Calculations on the added Ni atom (originally bonded to 4 Cl) carrying 2 CH3 (the surface has 2 Cl fewer) on NiCl<sub>2</sub>(10-14) carrying one additional NiCl<sub>2</sub> formula unit (in-plane supercell area: 1.44 nm2) with r2SCAN+rVV10 yield a Bader charge on Ni of 0.60 e, a combined Bader charge of the ligands of -0.34 e, an outward shift of the Ni atom of 0.21 Å, a shortest bond distance from the Ni atom to the surface of 2.45 Å and a number of unbroken bonds between the Ni atom and the surface of 2.
Calculations on nickel at an interstitial site in hexagonal GaN with r2SCAN meta-GGA yield a net atomic charge of Ni from Bader analysis, defect charge state +2 of 0.87 e, a net atomic charge of Ni from Bader analysis, defect charge state +1 of 0.43 e and a net atomic charge of Ni from Bader analysis, defect charge state 0 of 0.08 e.